Simulation summary

| Crystal | Symmetry | Case | Theory | Volume [Å³/atom] |
|---|---|---|---|---|
| BaScAgSe3 | P21/m | -1.6% biaxial strain in the (001) plane | PBEsol | 24.5 |